Calculated properties

SnSi7 (space group P-43m), neutral Sn-on-Si antisite (next to 4 Si), 32-atom cell, Si-rich
functional: LDA
formation enthalpy: -0.22 eV

La3YO6 (space group P3m1, #156), neutral lanthanum monovacancy (site 1 of 3), vs. pure elements, 40 atoms/cell
functional: SevenNet-l3i5 (machine-learned potential)
formation enthalpy: 11.59 eV

Ta2WMoAl12 (space group Pmmm), neutral O interstitial, 32-atom cell, from the pure elements
functional: PBE
remark: doubtful: it includes the strain energy of another functional's geometry
formation enthalpy: -1.19 eV

pyrite-type ruthenium ditelluride, neutral lithium in an interstitial position, supercell size: 24 atoms, chemical potential limit: Te-rich
functional: MACE-MPA-0 (machine-learned potential)
formation enthalpy: 1.26 eV

Sc4In3N7 (space group Cm), neutral Sc-on-In antisite (site 3 of 3), 42-atom cell, from the pure elements
functional: PBE
remark: doubtful: it includes the strain energy of another functional's geometry
formation enthalpy: -4.54 eV

NaGaSe2 (space group I4/mcm, #140), neutral selenium monovacancy, vs. pure elements, 32 atoms/cell
functional: r2SCAN
formation enthalpy: 2.81 eV

Hf2CO (space group R-3m, #166), neutral hafnium monovacancy, vs. pure elements, 28 atoms/cell
functional: r2SCAN
formation enthalpy: 1.81 eV

WTiC2 (space group R-3m, #166), neutral tungsten antisite on the titanium site, vs. pure elements, 28 atoms/cell
functional: LDA
remark: doubtful: it includes the strain energy of another functional's geometry
formation enthalpy: 2.57 eV

ZrTi4N5 (space group R-3m), neutral Zr vacancy, 40-atom cell, from the pure elements
functional: PET-OMat-S (machine-learned potential)
formation enthalpy: 2.46 eV

SnSi2C3 (space group P3m1, #156), neutral silicon antisite on the tin site, vs. pure elements, 54 atoms/cell
functional: PW91
remark: doubtful: it includes the strain energy of another functional's geometry
formation enthalpy: -3.46 eV

PtPdTe4 (space group P2_1/c, #14), neutral platinum monovacancy, vs. pure elements, 24 atoms/cell
functional: PBE
remark: doubtful: it includes the strain energy of another functional's geometry
formation enthalpy: 0.88 eV

ScGaAlN3 (space group Imm2), neutral N vacancy (site 2 of 3), 30-atom cell, from the pure elements
functional: PBE
formation enthalpy: 3.17 eV